r²SCAN+rVV10 gives NdTh in R-3m, no. 166 a volume of 33 Å³/atom.

r²SCAN+rVV10 gives Hg2PoTe in P2/m, no. 10 a volume of 34 Å³/atom.

r2SCAN meta-GGA gives Ag5Au5Ga2Al33N35 in P3m1, no. 156 a volume of 11 Å³/atom.

r2SCAN meta-GGA gives Be3SiO5 in P-1 a volume of 9 Å³/atom.

r2SCAN meta-GGA predicts that CaMnSiS4 in Cmcm, no. 63 has a volume of 23 Å³/atom.

r²SCAN+rVV10 predicts that Li3InSn2 in Cmcm, no. 63 has a volume of 21 Å³/atom.

HSE06 hybrid DFT predicts that HfTa7SbTeO25 in Amm2, no. 38 has a volume of 14 Å³/atom.

HSE06 hybrid DFT predicts that ZnSnO2 in Pca21 has a volume of 17 Å³/atom.